Q: What does TASK give for an interface-adjacent H interstitial in the HfO2/GaAs(110) heterostructure (1.9 Å into the GaAs from interface 2, the lower (110) face of GaAs against HfO2, bonded to 1 As + 1 Ga at charge +1, bonded to 1 Ga at charge -1) (remark: one site in one model; a metastable level in HSE06; its depth differs with its charge; the same calculation in HSE06 missed its lab check)?
A: The +1/0 CTL relative to the GaAs VBM is 1.04 eV.

Q: What does HISS give for a V_As defect in the vicinity of the interface between Al2O3 and the Ga-terminated (001) surface of GaAs (interface 1 (Al2O3 on the upper cation-terminated (001) face of GaAs), 1.7 Å into GaAs, bonded to 4 Ga) (remark: one site in one model; one charge is only metastable; the defect moves or rebonds away from this site; includes a wider rearrangement of the stack; not converged with the cell's size; the same calculation in HSE06 missed its lab check)?
A: The +3/+2 CTL relative to the GaAs VBM is -0.42 eV and the -1/-2 CTL relative to the GaAs VBM is 1.76 eV.